Simulation summary

1. Hf(NEtMe)4 adsorbed on bare Ti(0001), molecular adsorption, coverage 0.64 nm⁻²: r2SCAN+rVV10 (remark: the slab's magnetism is unchecked; the slab's magnetism is probably much exaggerated; at best metastable, as a reacted form is lower in r2SCAN+rVV10) work function change upon adsorption -1.12 eV, size of the Hirshfeld-partitioned spin moment on the adsorbed species 0.82 μ_B
2. Ti(N(CH3)2)2Cl2 adsorbed on Al-terminated γ-TiAl(110) precovered with 19.0 Ti per nm², slab area 1.37 × 10⁻¹⁴ cm² per cell: rev-vdW-DF2 (remark: the surface itself rearranges; the layer rearranges into a lower form than its reference; an adsorbed state may be short-lived; it may split as it lands) adsorption-induced work function change -0.50 eV, upper end of the adsorbate's harmonic vibrational spectrum 2954 cm⁻¹
3. TiI4/Al3Ti(110) (Al termination, CH3 precoverage 7.1 nm⁻²), slab area 1.4 × 10⁻¹⁴ cm² per cell: rev-vdW-DF2 (remark: the layer has a lower arrangement that the search missed; the search may have missed a lower arrangement of the layer; the layer is metastable) adsorption-induced work function change 0.10 eV, upper end of the adsorbate's harmonic vibrational spectrum 318 cm⁻¹
4. surface-bound Al(CH3)Cl on aluminum-terminated NiAl(100): rev-vdW-DF2 adsorption-induced work function shift Δφ for a surface area of 1.0 nm² per adsorbate 0.14 eV, upper end of the adsorbate's harmonic vibrational spectrum 3015 cm⁻¹
5. AlF2* on Al3Ta(110) (Al-terminated) with 8.6 C per nm² pre-adsorbed, slab area 1.4 × 10⁻¹⁴ cm² per cell: rev-vdW-DF2 (remark: the surface itself rearranges; the layer rearranges into a lower form than its reference; the layer has a lower arrangement that the search missed; may include a further rebuilding of the surface) adsorption-induced work function change -0.02 eV, upper end of the adsorbate's harmonic vibrational spectrum 481 cm⁻¹
6. Al(N(CH3)2)3 adsorbed on Al/Sc-terminated Al3Sc(111) precovered with 2.0 acac per nm², 2.03 nm² cell, acac: acetylacetonate: rev-vdW-DF2 (remark: the layer rearranges into a higher form than its reference, and a lower one may exist) adsorption-induced work function change -0.17 eV, upper end of the adsorbate's harmonic vibrational spectrum 3032 cm⁻¹
7. adsorbed CH3C(C)NC on CoAl(110) (mixed Al/Co termination, Al precoverage 14.3 nm⁻²), slab area 0.91 × 10⁻¹⁴ cm² per cell: rev-vdW-DF2 adsorption-induced work function change 0.02 eV, upper end of the adsorbate's harmonic vibrational spectrum 3027 cm⁻¹